Computed values

Task: estimate the PBEsol result for MgCd3S2Se2 (R3m).
Answer: V/N 20.5 Å³/atom

Task: estimate the r2SCAN result for Ti6CoCuRh4 (I4/mmm, #139) (remark: doubtful: two programs disagree under PBEsol).
Answer: maximum site-projected spin moment 1.632 μ_B

Task: estimate the r2SCAN result for Pb$_3$SnSe$_3$Te (R3m) (-1% isotropic strain within the (0001) plane).
Answer: a 4.358 angstrom, length of lattice vector c 43.87 angstrom, theoretical density 7.626 g/cm³, mean NN distance 3.029 angstrom, distance from lead to the closest atom in its first coordination shell 3.006 angstrom and distance from Pb to its farthest first-shell neighbor 3.311 angstrom

Task: estimate the r2SCAN result for SrPt$_3$Si$_2$ (P6/mmm) (constrained to the SrPt$_3$Ga$_2$ lattice).
Answer: lowest zone-centre optic mode frequency (negative when imaginary) -75.62 cm^-1

Q: What does rVV10 give for CuFeSe$_2$ (P$\bar{4}$m2) (constrained to the MnFeSe$_2$ lattice)?
A: The mean NN distance is 2.429 angstrom and the mean distance d$_{avg}$ of the 8 nearest atoms from the Cu site is 2.481 angstrom.

Q: What does PBEsol+D3(BJ) give for RbK2OCl (P4/mbm, #127)?
A: The E$_{form}$ is -1.68 eV per atom.

Q: What does vdW-DF-cx give for Ga$_6$P$_2$AsSb$_3$ (P3m1) (remark: doubtful: it includes the strain energy of another functional's geometry)?
A: The E$_{form}$ is -0.17 eV per atom.

Q: What does BLYP give for CaNiGa$_6$ (P4/mmm) (constrained to the CaAuGa$_6$ lattice)?
A: The DOS within ~0.2 eV of E$_F$ is 0.387 states/eV per atom.